Calculated properties

With MACE-MPA-0 (machine-learned potential), we obtain for a neutral S-site vacancy (site 3 of 3) in ordered Hg0.25Zn0.75S0.75Te0.25 (#8) (pure-element reservoirs, 32-atom supercell) a formation energy E_f of 2.9 eV.
Calculations on a neutral O-site vacancy (next to 2 Ta and 1 Ti) in MgTiTa2O8 (#5) (pure-element reservoirs, 48-atom supercell) with HSE06 yield a formation energy E_f of 5.4 eV.
Calculations on a neutral Ge-site vacancy (site 2 of 2) in Si2CGe (#35) (pure-element reservoirs, 32-atom supercell) with r²SCAN (remark: doubtful) yield a formation energy E_f of 1.3 eV.
Calculations on a neutral C antisite on the Cl site in a sheet of CoC4N2H4Cl2 (pure-element reservoirs, 26-atom supercell) with LDA (remark: doubtful: it includes the strain energy of another functional's geometry) yield a formation energy E_f of 4.1 eV.
With r2SCAN+D3(BJ)-ATM, we obtain for a neutral Zn-site vacancy (site 1 of 3) in ordered Cd0.25Zn0.75S (#160) (pure-element reservoirs, 32-atom supercell) (remark: doubtful) a formation energy E_f of 4.5 eV.
Calculations on a neutral I-site vacancy (5-fold site) in rubidium hexaiodopalladate(IV) (#87) (pure-element reservoirs, 36-atom supercell) with MS2 (remark: doubtful: it includes the strain energy of another functional's geometry) yield a formation energy E_f of 0.8 eV.
Calculations on a neutral Zr-site vacancy in ZrBi (#198) (Zr-rich limit, 32-atom supercell) with LDA (remark: doubtful: it includes the strain energy of another functional's geometry) yield a formation energy E_f of 2.1 eV.
With r²SCAN, we obtain for a neutral Si-site vacancy in CaLa2Si2 (#127) (pure-element reservoirs, 30-atom supercell) a formation energy E_f of 2.5 eV.